With DFT (r2SCAN), we obtain for F substituting for O (next to 3 La and 1 Lu) in La2Y2Lu2O9 (P3m1) (1 in 27) a M_tot per cell of 1 μ_B and a largest single-site spin moment (m_max) of 0.051 μ_B.
Calculations on a neutral vacancy on the tellurium sublattice (site 2 of 3) in a sheet of GeSc2SeTe3 (supercell of 28 atoms) with DFT (LDA) (remark: doubtful) yield a M_tot per cell of 0.383 μ_B and a largest single-site spin moment (m_max) of 0.057 μ_B.